Calculated properties

Formula, Symmetry, System, Method, ΔE for the lowest-energy Mn↔Sr site swap [eV]
SrMnSbF, P4/nmm, elements: Mn and Sr, r²SCAN, 5.26